Computed values

Crystal, Space group, System, Functional, Remark, Substitution energy [eV]
Ge2MgO6Zn, "R3, no. 146", "Mg-site Cd (CdMg), 1 out of 4", SevenNet-l3i5 (machine-learned potential), -, 3.9
InAlAs2 (indium aluminum arsenide), "R3m, no. 160", "In-site Pb (PbIn), -1.2% equibiaxial strain in (0001) ∥ cubic {111}, replacing 1 in every 7", GGA-PBE, -, 1.3
Pb3ZrTi2O9 (lead zirconium titanium oxide), "Cm, no. 8", "O-site F (FO) (site 3 of 6), 1 out of 18", SevenNet-l3i5 (machine-learned potential), -, -0.7
Ga3AlAs4 (gallium aluminum arsenide), "Pmm2, no. 25", "Ga-site Ge (GeGa) (site 2 of 2), 1 out of 12", PET-MAD-S 1.6 (machine-learned potential), -, 1.0
HfSe3TeZr, "Pm, no. 6", "Zr-site In (InZr), 1 out of 4", r²SCAN+D3(BJ), -, 3.5
FeB-type titanium monosilicide, "Pnma, no. 62", "Si-site Ga (GaSi), 1 out of 16", GGA-PBE, doubtful: it includes the strain energy of another functional's geometry, 0.7
C2NbSi, "P3m1, no. 156", "C-site N (NC) (site 5 of 6), 1 out of 18", PET-MAD-S 1.6 (machine-learned potential), -, -1.0
VCo4Ni3Si4, Pm, "Al substituting for Ni (site 2 of 3), 1 in 6", PW91, doubtful: it includes the strain energy of another functional's geometry, 0.5
AgIO4, "I-42m, no. 121", "I-site S (SI), 1 out of 4", LDA, doubtful: it includes the strain energy of another functional's geometry, -5.6
1T-nickel ditelluride, -, "Ni-site Mn (MnNi), 1 out of 9", BLYP, doubtful: it includes the strain energy of another functional's geometry, -0.2
ScZnInO4 (scandium zinc indium oxide), "R3m, no. 160", "Zn-site Ga (GaZn), 1 out of 4", SevenNet-l3i5 (machine-learned potential), -, -0.3
LaLuF6 (lanthanum lutetium fluoride), "P2/m, no. 10", "La-site Hf (HfLa), 1 out of 4", r²SCAN, -, 3.6
CN3Zr6, "R3, no. 146", "N-site F (FN) (site 3 of 3), 1 out of 9", GGA-PBE, -, -0.4
NiCoO2 (nickel cobalt oxide), "R-3m, no. 166", "Co-site Fe (FeCo), 1 out of 7", LDA, doubtful: it includes the strain energy of another functional's geometry, -0.3
NbW3S2Se6, P3m1, "P substituting for Se (site 1 of 6), 1 in 18", PET-MAD-S 1.6 (machine-learned potential), doubtful: it includes the strain energy of another functional's geometry, 0.9
HfZrC2 (hafnium zirconium carbide), "R-3m, no. 166", "C-site P (PC), 1 out of 14", GGA-PBEsol, -, 0.1
TiSnSe4, P-3m1, "V substituting for Ti, under +1% of biaxial strain in the (0001) plane, 1 in 4", LDA, doubtful: it includes the strain energy of another functional's geometry, 1.8
CrB-type niobium monoboride, -, "B-site Se (SeB), 1 out of 14", LDA, doubtful: it includes the strain energy of another functional's geometry, 3.4
tetragonal rutile vanadium(IV) oxide, -, "vanadium-site Sb (Sb_V), 1 out of 8", LDA, -, 3.2
Sn3GeO8, Cmmm, "Al substituting for Sn (site 2 of 2), 1 in 6", GGA-PBEsol, doubtful, -1.4
In2GaAl3N6, P3m1, "Hg substituting for Al (site 2 of 3), 1 in 9", PET-OMat-S (machine-learned potential), -, 5.6
ScAlO3 (scandium orthoaluminate), "R3c, no. 161", "Al-site Sn (SnAl), 1 out of 8", GGA-PBEsol, -, 6.4
GaAlN2 (gallium aluminum nitride), "P3m1, no. 156", "Al-site Sc (ScAl) (site 2 of 2), 1 out of 8", PET-MAD-S 1.6 (machine-learned potential), -, 0.0
Ga4Al2N5P, P3m1, "Zn substituting for Al (next to 4 N), 1 in 8", r²SCAN+rVV10, -, 2.1